First-principles data

Calculations on interstitial H near the HfSiO4/Si(001) interface (0.1 Å into the amorphous HfSiO4 from interface 2, the lower (001) face of Si against HfSiO4, bonded to 2 Si at charge +1, bonded to 1 Si at charge -1) with hybrid DFT (HSE06) (remark: one site in one model; a metastable level; this method missed its lab check; includes rebonding) yield a vertical CTL (0 → +1) referenced to the Si VBM of -0.08 eV, an ionic relaxation energy in charge state +1 after a vertical transition from charge state 0 of 0.86 eV and a ΔQ (+1/0) of 4.5 amu^½ Å.